Simulation summary

A defect pair of vanadium replacing silicon and a silicon vacancy defect in 4H-SiC in P63mc (4H polytype, charge -1, spin 1, on the hexagonal site of Si and the quasi-cubic site of Si, about Cs symmetry, nucleus: V with 4 C at 1.77 to 2.01 Å, part of the defect, 3.1 Å from the atom with the most spin) was studied in DD-PBE0 on HSE06 geometries (remark: transition-metal guests' couplings missed their lab check; the orbital term is left out, and may be large), where its Fermi contact contribution to the ⁵¹V hyperfine coupling equals -0.17 MHz and its vanadium-51 axial hyperfine parameter b (with A∥ = a + 2b) equals 2.27 MHz.